Simulation summary

RbInMo2O8 (P-3m1) by SevenNet-0 (machine-learned potential) -> lowest ω_opt(Γ) (< 0 if imaginary) -44.61 cm-1
ordered Ti₀.₅Zr₀.₅Zn (Fm-3m) by PBEsol -> lowest ω_opt(Γ) (< 0 if imaginary) 165.8 cm-1
Ti₃AuN (Pm-3m), (001) biaxial strain, ε∥ = +3%, ε⊥ = 0 by HSE06 -> lowest ω_opt(Γ) (< 0 if imaginary) 115.8 cm-1
ordered Sn₀.₅Ge₀.₂₅Si₀.₂₅ (C2), [100] axis strained uniaxially by -1.2% by PBEsol -> lowest ω_opt(Γ) (< 0 if imaginary) 49.86 cm-1
Ti4ZrN4 (I4/m) by PBEsol -> lowest ω_opt(Γ) (< 0 if imaginary) 189.7 cm-1
Zn₂TiGeO₆ (R3) by PBE0+SOC -> lowest ω_opt(Γ) (< 0 if imaginary) 110.7 cm-1
wurtzite-stannite Cu₂CdSiS₄, [010] axis strained uniaxially by -1.5% by PBEsol -> lowest ω_opt(Γ) (< 0 if imaginary) 47.82 cm-1
Ga₅PAsSb₃ (R3m) by PBEsol -> lowest ω_opt(Γ) (< 0 if imaginary) 34.69 cm-1